formula & symmetry & case & functional & result \\
\hline
Ta$_{3}$VO$_{10}$ & Pm, monoclinic & - & DFT (PBE) & lattice parameter along the a axis 3.929 Å; unit cell dimension b 3.817 Å; cell length c 12.82 Å; density ρ 6.509 g/cc; average nearest-neighbor distance 1.857 Å; β angle of the conventional unit cell 90.08 deg \\
Li$_{3}$Hg & Fm$\bar{3}$m, cubic & -0.8% biaxial strain in the (110) plane & revPBE+D3(BJ) & N(E) within ~0.2 eV of E$_{F}$ 0.407 states/eV per atom; average Fermi velocity 8.034 10⁵ m/s \\
Mg2ZnO3 & I4/mmm & +0.75% biaxial strain in the (001) plane & DFT (PBEsol) & lowest q = 0 optical phonon frequency ν$_{opt}$ (minus sign if imaginary) 156.8 1/cm; average high-frequency dielectric constant 3.857; directionally averaged long-wavelength refractive index 1.964; refractive index difference n$_{e}$ − n$_{o}$ -0.036 \\
BaPdNiAs$_{2}$ & I$\bar{4}$m2, tetragonal & - & MACE-MPA-0 (machine-learned potential) & heat of formation -0.67 eV/atom \\